First-principles data

| Compound | Space group | Case | Method | Remark | Result | observed |
|---|---|---|---|---|---|---|
| Mg₅ZnO₆ | R32, No. 155 | P at the O position (site 1 of 3), 1 of 24 replaced | HSEsol | doubtful | calculated widest gap near the Fermi level 1.462 eV | - |
| SrHfO3 | Cmcm | Mg substituting for Sr (4-fold site), 1 in 8 | DFT (PBEsol) | - | calculated widest gap near the Fermi level 4.065 eV; calculated gap between filled and empty levels 4.065 eV | undoped SrHfO3 (cubic perovskite, Pm-3m): band gap = 6.1 eV |
| Cd₅Zn₂Se₇ | R3m, No. 160 | - | hybrid DFT (HSE06) | - | calculated widest gap near the Fermi level 1.540 eV; calculated gap between filled and empty levels 1.540 eV | - |
| red lead (Pb₃O₄) | - | Na at the Pb position (6-fold site), 1 of 12 replaced | r²SCAN+rVV10 | - | calculated widest gap near the Fermi level 1.359 eV; calculated gap between filled and empty levels 0.000 eV | Pb3O4 (P42/mbc): band gap = 2.1 eV (n-type) |
| spinel magnesium orthogermanate | - | Pb at the Ge position, 1 of 8 replaced | hybrid DFT (HSE06) | - | calculated widest gap near the Fermi level 4.133 eV; calculated gap between filled and empty levels 4.133 eV | Mg2GeO4 (spinel, Fd-3m): optical gap = 5.1 eV (film, spectroscopic ellipsometry) |
| GeBi₂Te₄ | R3̄m, No. 166 | Y at the Bi position, dopant: Y, 25% | vdW-DF-cx | - | calculated widest gap near the Fermi level 0.677 eV; calculated gap between filled and empty levels 0.677 eV | undoped GeBi2Te4 (R-3m): band gap = 0.18 eV |
| rhombohedral molybdenum disulfide | - | Se at the Mo position, 1 of 12 replaced | HISS | - | calculated widest gap near the Fermi level 0.645 eV; calculated gap between filled and empty levels 0.645 eV | - |
| α-lead dioxide | Pbcn, No. 60 | - | hybrid DFT (HSE06) | - | calculated widest gap near the Fermi level 0.214 eV; calculated gap between filled and empty levels 0.214 eV | PbO2 (β, P42/mnm): optical gap = 1.7 eV |
| Mg₂YBiO₆ | R3, No. 146 | Sn at the Bi position, 1 of 4 replaced | HISS | - | calculated widest gap near the Fermi level 3.198 eV; calculated gap between filled and empty levels 0.556 eV; net spin moment of the cell 1 μB; largest spin moment on one atom 0.292 μB | - |
| MgCdSSe | P3m1, No. 156 | neutral H in an interstitial position, 48-atom simulation cell | DD-r²SCANH | - | calculated widest gap near the Fermi level 2.036 eV; calculated gap between filled and empty levels 0.000 eV | - |
| strontium orthogermanate | P2₁/c, No. 14 | - | DD-RSH-CAM | - | calculated widest gap near the Fermi level 7.489 eV; calculated gap between filled and empty levels 7.489 eV | - |
| InGa₃P₂As₂ | P4̄m2, No. 115 | neutral H in an interstitial position, 32-atom simulation cell | hybrid DFT (HSE06) | - | calculated widest gap near the Fermi level 1.173 eV; calculated gap between filled and empty levels 0.000 eV | - |
| AgAlS2 | P3m1 | - | HSE12 | - | calculated widest gap near the Fermi level 3.208 eV; calculated gap between filled and empty levels 3.208 eV | AgAlS2 (chalcopyrite, I-42d): band gap = 3.13 eV |
| chalcopyrite magnesium silicon phosphide | - | Re at the Si position, 1 of 8 replaced | DFT (r2SCAN) | doubtful | calculated widest gap near the Fermi level 0.615 eV | undoped MgSiP2 (chalcopyrite, I-42d): band gap = 2.03 eV |
| La₂YLu₃O₉ | P3m1, No. 156 | S at the O position (site 7 of 9), dopant: S, 11.1% | hybrid DFT (HSE06) | - | calculated widest gap near the Fermi level 4.024 eV; calculated gap between filled and empty levels 4.024 eV | - |
| MgSe | P42/mnm | P substituting for Se, 1 in 16 | MS2 | - | calculated widest gap near the Fermi level 2.041 eV; calculated gap between filled and empty levels 1.027 eV | undoped MgSe (zinc blende, F-43m): band gap = 4.05 eV (300 K) |
| Ga₄BAs₃Sb₂ | Cm, No. 8 | - | hybrid DFT (HSE06) | - | calculated widest gap near the Fermi level 0.940 eV; calculated gap between filled and empty levels 0.940 eV | - |
| rhombohedral aluminum carbide | - | Mn at the Al position (site 2 of 2), 1 of 16 replaced | PBEsol+SOC | - | calculated widest gap near the Fermi level 0.349 eV; calculated gap between filled and empty levels 0.000 eV | undoped Al4C3 (R-3m): band gap = 3.0 eV (approximate value) |
| Ga₆Se₅S | P3m1, No. 156 | - | HSE06+D3(BJ) | - | calculated widest gap near the Fermi level 1.914 eV; calculated gap between filled and empty levels 1.914 eV | - |
| NaCaVO₄ | Cmcm, No. 63 | - | DFT (PBEsol) | - | calculated widest gap near the Fermi level 3.659 eV; calculated gap between filled and empty levels 3.659 eV | - |
| MgPt₃O₆ | Cmmm, No. 65 | Be at the Mg position, 1 of 4 replaced | GW (G0W0 from PBEsol) | - | calculated widest gap near the Fermi level 1.111 eV; calculated gap between filled and empty levels 1.111 eV | - |
| MgAc₂NiO₆ | Fm3̄m, No. 225 | - | PBEsol+SOC | - | calculated widest gap near the Fermi level 0.763 eV; calculated gap between filled and empty levels 0.763 eV | - |
| Sc₁₃Ag₁₃S₂O₂₄ | P1̄, No. 2 | far configuration | hybrid DFT (HSE06) | - | calculated widest gap near the Fermi level 3.291 eV; calculated gap between filled and empty levels 3.291 eV; interaction energy of the pair (negative for attraction) -0.386 eV | - |
| MgCdZn₂Se₄ | Pmm2, No. 25 | Hg at the Mg position, 1 of 4 replaced | DD-r²SCANH | - | calculated widest gap near the Fermi level 2.522 eV; calculated gap between filled and empty levels 2.522 eV | - |